At the HSE06+BSE level, RbCa2Cl5 in Immm shows a binding energy of the lowest direct exciton of 0.777 eV, an energy of the lowest bright exciton of 5.372 eV and a refractive index at 589 nm with excitons of 1.807.
According to HSE06+BSE, BNbO4 in F-43m, No. 216 ((001) in-plane biaxial strain of +2%, no out-of-plane cell relaxation) has a binding energy of the lowest direct exciton of 2.116 eV, an energy of the lowest bright exciton of 4.215 eV and a refractive index at 589 nm with excitons of 1.771.
According to HSE06+BSE, LaAgMo2O8 in I-4 (remark: doubtful) has a binding energy of the lowest direct exciton of 0.743 eV, an energy of the lowest bright exciton of 3.368 eV and a refractive index at 589 nm with excitons of 2.248.
At the HSE06+BSE level, Rb2TeO2F4 in I4/m (-2.4% uniaxial strain along [001]) shows a binding energy of the lowest direct exciton of 3.163 eV and an energy of the lowest bright exciton of 2.755 eV.